t-Hf0.5Zr0.5O2 (110) slab in vacuum (P42/nmc, 6 cation layers), indexed on a 3.6 × 3.6 × 5.2 Å cell, Hf and Zr in alternate planes, with 1 × (3 O replaced by 2 N) on each face per 26 Å² cell | r2SCAN+rVV10 (remark: not checked against measurements; the film left that phase as it relaxed, and what it became depends on the search) | surface excess energy per unit area, averaged over the top and bottom surfaces and referenced to the crystal and free NH3 and H2O at 0 K: 4.920 J m-2 | energy above the monoclinic bulk (space group P21/c), with NH3 and H2O referenced to the free molecules at 0 K: 1437.2 meV per cation | reaction energy per 3 O replaced by 2 N in the bare film, consuming NH3 and releasing H2O (negative if favorable): 4.465 eV | abs. face-to-face vacuum-level offset: 0.04 eV
suspended 6-cation-layer-thick membrane cut parallel to the (101) plane of polar orthorhombic HfO2 (Pmn2_1), indexing cell: 3.4 × 5.1 × 3.8 Å, surfaces: bare, face naming: by as-cut polarization | LDA on r2SCAN+rVV10 geometries (remark: not checked against measurements; the film left that phase as it relaxed, and what it became depends on the search) | surface excess energy per unit area relative to the parent crystal, averaged over both sides: 1.608 J m-2 | relative energy ΔE referenced to monoclinic P21/c bulk: 538.1 meV per cation | vacuum level on the side the polarization points toward minus that on the opposite side: 0.00 eV
unsupported 2-cation-layer (100) slab cleaved from ferroelectric o-ZrO2 (Pca21), bare slab, polar direction along c | PBEsol on r2SCAN+rVV10 geometries (remark: not checked against measurements; the film left that phase as it relaxed, and what it became depends on the search) | surface excess energy per unit area relative to the parent crystal, averaged over both sides: 1.279 J m-2 | relative energy ΔE referenced to monoclinic P21/c bulk: 1079.8 meV per cation | abs. face-to-face vacuum-level offset: 0.00 eV